crystal; space group; case; functional; remark; substitution energy [eV]
ZrSnS4; P1; Ta substituting for Sn (site 1 of 2), 1 in 4; r2SCAN+D3(BJ); -; -2.29
cubic Al₄MgCa; F4̄3m, #216; strontium-for-calcium substitution (Sr_Ca), 1 in 8; DFT-HSE06; doubtful: it includes the strain energy of another functional's geometry; 0.34
Ti₅C₃Si₂ MAX phase; -; tantalum-for-titanium substitution (Ta_Ti) (site 1 of 3), 1 in 20; mBEEF; doubtful: it includes the strain energy of another functional's geometry; 0.34
cubic AlTi₃; Pm3̄n, #223; mercury-for-aluminum substitution (Hg_Al), 1 in 8; DFT-PBEsol; -; -0.02
orthorhombic VGaO₄; Cmcm, #63; titanium-for-vanadium substitution (Ti_V), 1 in 6; DFT-PBEsol; -; 1.12
cubic Ag₅Sr; F4̄3m, #216; zirconium-for-strontium substitution (Zr_Sr), 1 in 4; SevenNet-0 (machine-learned potential); -; 1.03
Lu2SiO5; P21/c; Cu substituting for Si, 1 in 4; DFT-PBEsol; -; 9.54
rhombohedral Hf₂ScLiO₆; R3, #146; cobalt-for-lithium substitution (Co_Li), 1 in 4; TM; doubtful: it includes the strain energy of another functional's geometry; 3.72
monoclinic ordered SnSi₁.₅Ge₁.₅C; C2, #5; gallium-for-tin substitution (Ga_Sn), 1 in 6; DFT-HSE06; doubtful: it includes the strain energy of another functional's geometry; -0.12
C15 Co₂Nb; Fd3̄m, #227; magnesium-for-cobalt substitution (Mg_Co), 1 in 16; optB88-vdW; doubtful: it includes the strain energy of another functional's geometry; 1.14
D019 WIr3; P63/mmc; Lu substituting for W, 1 in 6; DFT-PBEsol; -; -0.97
tetragonal NiRu₂Sc₃; P4/mmm, #123; zinc-for-nickel substitution (Zn_Ni), 1 in 4; DFT-r2SCAN; -; 0.20